PBEsol gives the (010) face of Zr2IrP (zirconium iridium phosphide) (P21/m, no. 11) (3.8 Å film) a surface energy σ of 2.04 J/m^2.

r2SCAN gives NbRh intermetallic (Pmma, no. 51) an E_f of -0.45 eV/atom.

r2SCAN gives Pt2Se3Te (P2/m) a density of electronic states g(E) within roughly 0.4 eV on either side of the Fermi level of 0.260 states/eV per atom.

PET-OMat-S+D3(BJ) (machine-learned potential) gives a S_Cl center (site 2 of 3) in TiN3Cl3 (P-1, no. 2) (1 in 12) a ΔE_sub of 2.75 eV.

PBEsol predicts that the (100) surface of SrTeF6 (C2/m) (8.9 Å film) has a surface energy σ of 0.16 J/m^2.

LDA gives a Se_S center (next to 1 Mg and 3 Ti) in Mg2ScTi3S8 (magnesium scandium titanium sulfide) (R-3m, no. 166) (1 in 16) (remark: doubtful: the average over energy may be far from the value at the Fermi level itself, and can even change the other way) a density of electronic states g(E) within roughly 0.4 eV on either side of the Fermi level of 0.684 states/eV per atom.

HSE12s gives Cu substituting for Au in Au12Ge (Im-3) (1 in 24) a density of electronic states g(E) within roughly 0.4 eV on either side of the Fermi level of 0.299 states/eV per atom.

r²SCAN+D3(BJ) gives a Vac_Ta (q = 0) center in TaPd5Zn4 intermetallic (P4/mmm, no. 123) (40-atom cell) a density of electronic states g(E) within roughly 0.4 eV on either side of the Fermi level of 0.319 states/eV per atom.